hexagonal Hf (space group P63/mmc), H(i) migration, at the top of the highest barrier on the 3D diffusion pathway, 3 Hf neighboring H | r2SCAN (remark: rough, from a coarse k-mesh) | V_rel: 4.2 Å3
gas-phase silylation Si(CH3)3(N(CH3)2) + Si2H6 → CH3N(CH3)Si(CH3)2SiH3 + SiH3CH3 | transition-state theory with Eckart tunneling on r2SCAN-D4//ωB97X-D3(BJ) (remark: not checked against measurements) | base-10 logarithm of the limiting high-pressure rate constant k∞ in cm³ molecule⁻¹ s⁻¹ at 100 °C: -61.8 | base-10 logarithm of the limiting high-pressure rate constant k∞ in cm³ molecule⁻¹ s⁻¹ at 200 °C: -52.1 | base-10 logarithm of the limiting high-pressure rate constant k∞ in cm³ molecule⁻¹ s⁻¹ at 300 °C: -45.7 | base-10 logarithm of the limiting high-pressure rate constant k∞ in cm³ molecule⁻¹ s⁻¹ at 400 °C: -41.2